Computed values

1. Sc6Sn2N (Fm-3m): r2SCAN meta-GGA shear modulus 44 GPa, Young's modulus 113 GPa
2. Nd2PtSi3 (#69): DFT (PBEsol) shear modulus 73 GPa, Young's modulus 179 GPa
3. Y2CTe (#194): r2SCAN+rVV10 shear modulus 63 GPa, Young's modulus 155 GPa
4. Ir4Zn2GaAl (P4/mmm): DFT (PBEsol) shear modulus 114 GPa, Young's modulus 295 GPa
5. Y3Co2Te2 (#164): r2SCAN+rVV10 shear modulus 39 GPa, Young's modulus 100 GPa
6. ZrWSi (P-62m): DFT (PBEsol) shear modulus 97 GPa, Young's modulus 251 GPa
7. Sr2CaCd2Sb2F4 (I4/mmm): r2SCAN+rVV10 shear modulus 21 GPa, Young's modulus 57 GPa
8. Ta2Be3Ge (#194): r2SCAN meta-GGA shear modulus 151 GPa, Young's modulus 358 GPa
9. YMgPt (P-62m): r2SCAN meta-GGA shear modulus 25 GPa, Young's modulus 70 GPa
10. Hg7CdInGa15O32 (R3m): r2SCAN+rVV10 shear modulus 50 GPa, Young's modulus 136 GPa
11. Ge (germanium): r2SCAN meta-GGA shear modulus 55 GPa, Young's modulus 132 GPa [experiment: shear modulus 56.46 GPa, Young's modulus 129 GPa]
12. BiMg9In15Sn7N32 (#8): r2SCAN meta-GGA shear modulus 61 GPa, Young's modulus 158 GPa
13. Hf3B2N2 (#194): r2SCAN meta-GGA shear modulus 204 GPa, Young's modulus 487 GPa
14. MgVSiO4 (#74): r2SCAN meta-GGA shear modulus 116 GPa, Young's modulus 292 GPa
15. Hf2ZrO3 (#189): r2SCAN meta-GGA shear modulus 134 GPa, Young's modulus 334 GPa
16. beta-diplatinum silicide: r2SCAN meta-GGA shear modulus 32 GPa, Young's modulus 92 GPa
17. VCr2C2 (#63): DFT (PBEsol) shear modulus 120 GPa, Young's modulus 319 GPa
18. GaAl3P4 (P-43m): r2SCAN meta-GGA shear modulus 53 GPa, Young's modulus 133 GPa
19. LaPtBeO (#129): DFT (PBEsol) shear modulus 40 GPa, Young's modulus 105 GPa
20. Ti19Si8 (#65): r2SCAN meta-GGA shear modulus 92 GPa, Young's modulus 226 GPa
21. Cd2In3Sn3O12 (#146): DFT (PBEsol) shear modulus 53 GPa, Young's modulus 142 GPa
22. HfTi4C5 (I4/mmm): r2SCAN meta-GGA shear modulus 191 GPa, Young's modulus 458 GPa
23. YRe4Si2 (#65): r2SCAN meta-GGA shear modulus 107 GPa, Young's modulus 272 GPa
24. normal spinel magnesium aluminium oxide: r2SCAN meta-GGA shear modulus 107 GPa, Young's modulus 272 GPa [experiment: shear modulus 108.5 GPa (spinel, 298 K, isotropic average), Young's modulus 238 GPa (spinel, ceramic, 298 K)]